Calculated properties

A Cd-for-In substitution (7-fold site) in Pt$_3$In$_4$ (R$\bar{3}$m, no. 166) (1-in-16 replacement) was studied in PET-OMAD-S (machine-learned potential), where its substitution energy equals 0.4 eV.